Computed values

crystal	space group	method	formation energy per atom [eV/atom]
Cd2HgPbSe4	I-42m, No. 121	r2SCAN meta-GGA	-0.52